Simulation summary

Q: What does PET-MAD-S 1.6 (machine-learned potential) give for SbBiO4 [Cmcm]?
A: The lowest Γ-point phonon frequency excluding acoustic modes (imaginary reported as negative) is -135.0 cm^-1.